Task: estimate the PBEsol result for the band of the twist of NH2 bonded to two Hf (mixed with the wag of NH2 bonded to two Hf; one mode per cell) at the reacting site before the step N-H* + SiMe3(NMe2) → N-SiMe3* + HNMe2 on aminated m-HfO2(001) (bridging NH2: 3.8 nm⁻², bridging OH: 3.8 nm⁻²) (1.1 nm² cell) (remark: not checked against measurements; less sure, as it couples to atoms that were held; rough, from few k-points).
Answer: in-plane IR intensity per cell (x + y) 7.8 km/mol